MACE-MPA-0 (machine-learned potential) predicts that cubic double perovskite MoZnSr2O6 (+1.5% biaxial strain in the (110) plane) has a strain energy of 4.198 meV atom⁻¹ and an average in-plane normal stress (+ tensile, − compressive) of 3.376 GPa. PET-OMAD-S (machine-learned potential) gives ordered Sn0.5Si4.5C (P3) (+2% biaxial strain in the (0001) plane, other dimensions held) a strain energy of 11.26 meV atom⁻¹ and an average in-plane normal stress (+ tensile, − compressive) of 5.096 GPa. PET-OMat-S (machine-learned potential) predicts that CuCo3 (P-3m1) (-1.5% biaxial strain in the (11-20) plane) has a strain energy of 4.710 meV atom⁻¹ and an average in-plane normal stress (+ tensile, − compressive) of -4.524 GPa. SevenNet-l3i5 (machine-learned potential) gives MnZnTe2 (Pmmm) (+0.75% biaxial strain in the (010) plane) a strain energy of 0.714 meV atom⁻¹ and an average in-plane normal stress (+ tensile, − compressive) of 0.637 GPa. PET-OMat-S (machine-learned potential) predicts that Ga5InN6 (Cm) (-1% biaxial strain in the (001) plane) has a strain energy of 2.426 meV atom⁻¹ and an average in-plane normal stress (+ tensile, − compressive) of -3.136 GPa. r²SCAN predicts that AlBaBO3F2 (P-62c) (+0.75% uniaxial strain along [0001]) has a strain energy of 0.055 meV atom⁻¹ and a longitudinal stress in uniaxial tension (+) or compression (−) of 0.630 GPa. GGA-PBE predicts that β-silicon nitride (P63/m) (+0.5% biaxial strain in the (0001) plane) has a strain energy of 0.924 meV atom⁻¹ and an average in-plane normal stress (+ tensile, − compressive) of 2.758 GPa. PET-MAD-S 1.6 (machine-learned potential) predicts that TiTa2Nb2Ru5 (P4/mmm) (+3% biaxial strain in the (001) plane, other dimensions held) has a strain energy of 32.47 meV atom⁻¹ and an average in-plane normal stress (+ tensile, − compressive) of 10.72 GPa. GGA-PBE predicts that Sn3SiGe4 (Cm) (+1% biaxial strain in the (001) plane) has a strain energy of 1.419 meV atom⁻¹ and an average in-plane normal stress (+ tensile, − compressive) of 0.909 GPa. GGA-PBE predicts that In2CTe (R3m) (+1% biaxial strain in the (0001) plane) has a strain energy of 1.759 meV atom⁻¹ and an average in-plane normal stress (+ tensile, − compressive) of 1.134 GPa. PET-OMAD-S (machine-learned potential) predicts that Zn5CdO6 (Pmm2) (+1.6% biaxial strain in the (001) plane) has a strain energy of 1.582 meV atom⁻¹ and an average in-plane normal stress (+ tensile, − compressive) of 1.283 GPa. PET-MAD-S 1.6 (machine-learned potential) gives vacancy-ordered double perovskite potassium hexabromostannate (Fm-3m) (-1.5% biaxial strain in the (110) plane) a strain energy of 1.414 meV atom⁻¹ and an average in-plane normal stress (+ tensile, − compressive) of -0.471 GPa. GGA-PBEsol gives In2PAs (P3m1) (-1% uniaxial strain along [0001]) a strain energy of 0.872 meV atom⁻¹ and a longitudinal stress in uniaxial tension (+) or compression (−) of -1.036 GPa. SevenNet-0 (machine-learned potential) predicts that Ta2ScLaO8 (Cm) (-0.75% uniaxial strain along [001]) has a strain energy of 0.317 meV atom⁻¹ and a longitudinal stress in uniaxial tension (+) or compression (−) of -0.974 GPa. EAM (force field) predicts that FeNi3 (Pmmn) (+2% biaxial strain in the (001) plane) has a strain energy of 9.278 meV atom⁻¹ and an average in-plane normal stress (+ tensile, − compressive) of 6.434 GPa. GFN1-xTB (tight binding) gives Ga2Al2SbAs3 (R3m) (+4.5% biaxial strain in the (11-20) plane) a strain energy of 31.94 meV atom⁻¹ and an average in-plane normal stress (+ tensile, − compressive) of 4.621 GPa. MEAM (force field) predicts that trititanium aluminide (P63/mmc) (+1.2% shear strain between [0001] and [1-100]) has a strain energy of 0.347 meV atom⁻¹ and a shear stress of 0.545 GPa. GGA-PBEsol gives W2GaCuO8 (P2) (+1.5% biaxial strain in the (100) plane, other dimensions held) a strain energy of 5.386 meV atom⁻¹ and an average in-plane normal stress (+ tensile, − compressive) of 5.735 GPa. r²SCAN gives CuRb5Se3 (P-62m) (+2% biaxial strain in the (11-20) plane) a strain energy of 1.648 meV atom⁻¹ and an average in-plane normal stress (+ tensile, − compressive) of 0.322 GPa. GGA-PBEsol predicts that Pb5Ge11 (P3m1) (+3% biaxial strain in the (0001) plane, other dimensions held) has a strain energy of 16.28 meV atom⁻¹ and an average in-plane normal stress (+ tensile, − compressive) of 2.927 GPa. PET-OMAD-S (machine-learned potential) gives In2Ga5AlN8 (P3m1) (-1.6% biaxial strain in the (0001) plane) a strain energy of 6.946 meV atom⁻¹ and an average in-plane normal stress (+ tensile, − compressive) of -5.847 GPa. SevenNet-0 (machine-learned potential) predicts that LiAg3 (I4/mmm) (+1.5% biaxial strain in the (001) plane) has a strain energy of 0.929 meV atom⁻¹ and an average in-plane normal stress (+ tensile, − compressive) of 0.523 GPa. GGA-PBEsol predicts that Li2TaNbO6 (R3) (+4.5% uniaxial strain along [1-100], other dimensions held) has a strain energy of 12.05 meV atom⁻¹ and a longitudinal stress in uniaxial tension (+) or compression (−) of 8.188 GPa. GFN1-xTB (tight binding) predicts that RhRu9 (P-6m2) (+2.4% biaxial strain in the (0001) plane) has a strain energy of 20.81 meV atom⁻¹ and an average in-plane normal stress (+ tensile, − compressive) of 8.934 GPa.